Calculated properties

According to DFT-r2SCAN, (111) cleavage with H occupying interstitial sites on the fracture plane in cubic elemental silicon (Si) (Fd-3m, No. 227) (3.9 H atoms/nm² (1 per 2 primitive surface cells), charge-neutral supercell, cleaved between atomic layers 2.36 Å apart) (remark: on a k-mesh that may miss the band edges) has a calculated band gap at a rigid opening of 0.25 Å of 0.00 eV, a calculated band gap at a rigid opening of 0.45 Å of 0.00 eV, a calculated band gap at a rigid opening of 0.65 Å of 0.00 eV, a calculated band gap at a rigid opening of 0.9 Å of 0.00 eV, a calculated band gap at a rigid opening of 1.4 Å of 0.00 eV and a calculated band gap at a rigid opening of 2.2 Å of 0.12 eV.
According to harmonic transition-state theory on optB88-vdW//rev-vdW-DF2, SiN(CH3)2(ads) + H(ads) → HN(CH3)2(ads) + Si(ads) on Si-terminated tetragonal WSi2(112) (remark: the same calculation in rev-vdW-DF2 missed its lab check on barriers; the saddle is only one stage's, and another may be higher; DFT didn't follow the whole path) has a common logarithm of the rate constant of the forward reaction in s⁻¹ per site, at 200 °C and unit coverages of 0.0, a common logarithm of the rate constant of the forward reaction in s⁻¹ per site, at 300 °C and unit coverages of 2.3, a common logarithm of the rate constant of the forward reaction in s⁻¹ per site, at 400 °C and unit coverages of 3.9 and a log₁₀(k_−1/s⁻¹), reverse step, per site with θ = 1 for each reacting adsorbate, T = 300 °C of 3.8.
At the rev-vdW-DF2 level, the reaction CCCC* → 2 C2* on Si-terminated C54-TiSi2(111) (remark: this method missed its lab check; the surface itself rearranges) shows a transition-state energy relative to the adsorbed reactant of 1.19 eV.
At the rev-vdW-DF2//r²SCAN+rVV10 level, atomic O adsorbed on hydroxylated α-Al2O3(1-102), with 4.1 terminal OH and 4.1 bridging OH per nm² (surface coverage 0.82 /nm²) (remark: not checked against measurements; a bond of the surface opens) shows an E_slab+ads − E_slab − E_ads,free of -2.85 eV and an E_ads (vs. ½ O2) of 0.23 eV.
At the r²SCAN+rVV10 level, an antiparallel bilayer of CdI2-type ZnCl2 on H-MoTe2 sliding from AbA BaC to AbA CbA stacking (stacking listed bottom to top, anions in uppercase, layers strained to a common in-plane lattice constant) (remark: not checked against measurements) shows a lattice constant a of 3.533 Å, a biaxial strain of the H-MoTe2 layer of -0.1 %, a biaxial strain of the CdI2-type ZnCl2 layer of 0.17 %, a shift in the vacuum electrostatic potential step, Δ(V_above − V_below) of 15.7 mV, a half the magnitude of the change in 2D out-of-plane polarization on switching of 0.069 pC/m and a binding energy between AbA BaC-stacked layers of 15.44 meV/Å².
According to r²SCAN with HSE06 band edges, Bi on Hf's site in HfO2 (P42/nmc) (with the pure elements as reservoirs) (remark: not checked against measurements) has a formation energy ΔE_f with the Fermi level at the center of the bandgap of 7.83 eV and a defect charge state q (E_F at midgap) of -1 e.
At the DFT-PBEsol level, a single Ru adatom on Mo(110) with Pb in a quarter of its top layer (remark: the same calculation in r2SCAN+rVV10 missed its lab check on metal adatoms; the adatom is metastable, as it's lower once it enters or rearranges the surface; the added element's arrangement is assumed) shows an adsorption energy referenced to the isolated gas-phase atom (negative if bound) of -6.321 eV.
At the r²SCAN+rVV10 level, NO adsorbed on the clean Cu(111) surface (molecular adsorbate, areal density 1.14 nm⁻²) shows a total Bader charge summed over the adsorbate atoms, net of nuclear charge of -0.57 e, a work function change upon adsorption of 0.18 eV and a magnitude of the net Hirshfeld spin moment on the adsorbate of 0.58 μ_B.